Simulation summary

the gas-phase reaction GeEt4 + NH3 → GeEt3(NH2) + C2H6 / transition-state theory on ωB97M(2)//PBE0-D3(BJ) (remark: not checked against measurements; the barrier from the reactants' complex may be much higher) / log10 of the reaction frequency per molecule (s⁻¹) in 100 Pa of co-reactant at 200 °C -23.7 / log10 of the reaction frequency per molecule (s⁻¹) in 100 Pa of co-reactant at 300 °C -19.0 / log10 of the reaction frequency per molecule (s⁻¹) in 100 Pa of co-reactant at 400 °C -15.7
InGaZnO₄ (amorphous, low density, 5.24 g/cm³), Ga atom (bonded to 4 O; 3.84 Å from the defect) at interstitial H (charge -1; as H on metal; nearest metals In at 1.9 Å, In at 2.1 Å, Ga at 3.1 Å, Ga at 3.1 Å and Zn at 3.4 Å) / r²SCAN (remark: such values missed their lab check; a learned potential made the glass; usually not the lowest form at this charge) / ⁷¹Ga quadrupolar coupling constant C_Q 15.4 MHz / electric field gradient asymmetry parameter 0.42
non-crystalline In–Ga–Zn oxide with [In]:[Ga]:[Zn] = 5:1:3, In atom (bonded to 7 O; to 6 O without the defect; 3.54 Å from the defect) at an O vacancy (charge +2; the missing O was bonded to 2 In and 1 Zn; nearest metals Zn at 2.0 Å, In at 2.4 Å, In at 2.5 Å, In at 3.4 Å and In at 3.5 Å) / r²SCAN (remark: not checked against measurements; a learned potential made the glass; without the cell's charged background, about 0.2 eV higher per unit of positive charge; with the core hole its sign may differ) / In 1s XPS binding energy shift (initial-state approximation) referenced to the mean of all In sites in the defect-free film 0.17 eV / initial-state indium 1s core-electron binding energy minus that of the same atom without the defect 0.20 eV
bare rutile SnO2(110), recoil ejection of O from the surface, kick along the outward normal to the O atom, which has 2 O-Sn bonds to the surface and is outermost, 1.29 nm² cell at 0 K, one trajectory after a recoil of 6.169 eV / r2SCAN molecular dynamics / kinetic energy of the oxygen atom's motion normal to the surface at 6.53 fs into the trajectory 4.53 eV / kinetic energy of the oxygen atom's motion normal to the surface at 14.99 fs into the trajectory 2.34 eV / kinetic energy of the oxygen atom's motion normal to the surface at 26.75 fs into the trajectory 1.16 eV / kinetic energy of the oxygen atom's motion normal to the surface at 40.36 fs into the trajectory 0.64 eV / kinetic energy of the oxygen atom's motion normal to the surface at 61.36 fs into the trajectory 0.42 eV
Si(100)-(2×1):H with one H on each dimer atom, etch step (*Ge)(*Si)(*SiH)SiF + HF(g) → (*Ge)(*Si)SiF2 + *SiH2 (HF breaking the Si-Si dimer bond; Ge in place of one of the site's Si neighbours), 1.18 nm² surface cell / ωB97M-V//r2SCAN+rVV10 (remark: r2SCAN+rVV10 missed its lab check on barriers) / intrinsic barrier from the adsorbed state 1.62 eV / transition state energy with respect to the separated reactants 1.25 eV / reverse reaction barrier 2.89 eV
fluorinated α-Al₂O₃(0001) with 10.2 F/nm², reaction AlCl2* + F* → Al vacancy + AlFCl2(g) at a top Al atom (originally bonded to 3 F and 3 O), after surface restructuring, in a cell of 1.37 nm² / HSE06-D3(BJ)//r2SCAN+rVV10 (remark: not checked against measurements; a state may be metastable; the starting site has a lower form; the surface has many rebuilt forms, and lower ones may exist) / desorption energy of the etching product 4.74 eV
wurtzite ZnO with Li on 4.17% of the cation sites and Ga on 4.17% of the cation sites, stress-free, one quasi-random Zn44Li2Ga2O48 cell, uniform polarization reversal through the layered hexagonal structure / r2SCAN+rVV10 (remark: this method missed its lab check; real films switch at far lower fields) / intrinsic Ec from the steepest slope of the path (forward) 17.1 MV/cm / intrinsic coercive field from max. dE/dP along the path, backward switching 16.7 MV/cm
gas-phase ion-pair formation e⁻ + tBuCOOH → CH3C(CH2)(CH3)C(O)OH⁺ (rearranged) + H⁻ + e⁻, parent molecule: pivalic acid / CCSD(T)//ωB97X-D3(BJ) (remark: not checked against measurements) / thermodynamic threshold energy at 0 K 10.49 eV
aqueous [CuI(H₂O)₃] complex, distorted tetrahedral, singlet / ωB97M-V/SMD//B3LYP-D4 with no outer waters / WBI(Cu–I) 0.37 / copper–water Wiberg bond order (WBO) 0.08
wurtzite Al0.67Sc0.33N with Ca on 8.33% of the cation sites and Si on 8.33% of the cation sites, stress-free, one quasi-random Al24Sc16Si4Ca4N48 cell / r2SCAN+rVV10 / cell volume per cation 23.84 Å^3 / c/a axial ratio 1.525 / mean internal coordinate u 0.3958
CHF₃ on clean monoclinic ZrO₂(-111), associative (non-dissociative) adsorption at 0.75 nm⁻² / HSE06-D3//r2SCAN+rVV10 (remark: not checked against measurements) / adsorption energy E_ads (negative = exothermic) -0.60 eV
amorphous WO₃ with 4.1 OH/nm² (model of the native oxide on W), reaction Ru(cymene)(chd) → C16H21Ru* + H* (by C-H scission; Ru(cymene)(chd) = (1,3-cyclohexadiene)(p-cymene)ruthenium), 1.46 nm² supercell / HSE06-D3(BJ)//r2SCAN+rVV10 (remark: not checked against measurements; its electronic state is in doubt; one patch of a glass that a learned potential made) / adsorbed-product state energy with respect to the isolated reactants -0.18 eV
AlRu (space group #221), suspended (110)-oriented film, 0.63 nm in thickness,, 3 layers of atoms, upper face decorated with ordered chlorine adatoms at an areal density of 7.9 nm⁻² / r²SCAN (remark: magnetic here, unlike the bulk, perhaps spuriously; functionals differ widely on its moments) / DOS at EF per conductor atom 0.551 states/(eV atom)
the aqueous cleavage of the Si-Si bond of SiH2(OH)-SiH(SiH3)2 (a cluster model of silicon) by HF2⁻, 3 further explicit waters, etchant at 1 mol/L, associative path / ωB97M-V/C-PCM//B3LYP-D4 (remark: this method missed its lab check; the change with temperature is unreliable) / log10 of the Eyring rate constant per bond (s⁻¹) at 80 °C and 1 M etchant 3.3
Si nitride Si-N scission by H₃PO₄ (Si(NHSiH₃)(NH₂)₂-NHSiH₃ cluster, aqueous phase), 3 extra explicit H2O, [etchant] = 1 M, associative pathway / PBE0-D3(BJ)/SMD//B3LYP-D4 (remark: this method missed its lab check; the change with temperature is unreliable; probably overstates the barrier, as another protonated group would leave first; ωB97M-V's Si-N barriers are far below those from measured etch rates) / log10 of the Eyring rate constant per bond (s⁻¹) at 80 °C and 1 M etchant 6.1 / log10 of the Eyring rate constant per bond (s⁻¹) at 160 °C and 1 M etchant 7.1
a-Si₃N₄, one H2 molecule, in a ring of 4 Si and 4 N atoms at the bottleneck of a single cell, with a closest contact of 1.87 Å (H–Si), centered 1.8 Å from the nearest atom in the unperturbed amorphous structure / r2SCAN on r2SCAN+rVV10 geometries (remark: not checked against measurements; a learned potential made the glass; for the intact gas, which may also react with the glass) / percolation barrier for permeation through the glass, measured from the free gas 3.27 eV / energy barrier for diffusion along the easiest path through the glass (highest point minus lowest-energy site) 2.97 eV